DFT results

Crystal	Symmetry	System	Method	Remark	Result
La1 Pb2 S1 Se4 Sn1 Tl1	R3m	gap: HSE06, wavelength: 365, period: 100, width: 30, height: 150	an index that was given by hand	with an index that was given by hand	wire-grid transmittance at 365 nm 58 %; film's refractive index n at 365 nm 4.02; film's extinction coefficient k at 365 nm 2.46
Mo1 Nb1 Si6 Ta1	C222	-	Meep, on r²SCAN	-	wire-grid transmittance at 365 nm 58 %
Al4 Be20 Co4 Ru1 Si1	R3m	-	Meep, on r²SCAN with the gap of HSE06	-	wire-grid transmittance at 365 nm 58 %
Re2 Ti1 W1	Fm3̄m	gap: HSE06, wavelength: 365, period: 100, width: 30, height: 150	an index that was given by hand	with an index that was given by hand	wire-grid transmittance at 365 nm 58 %; film's refractive index n at 365 nm 4.02; film's extinction coefficient k at 365 nm 2.45